compound  symmetry  method  remark  top optical phonon [cm-1]
Na2K3Br5 (sodium potassium bromide)  C2/m  MACE-MPA-0 (machine-learned potential)  without LO-TO splitting  142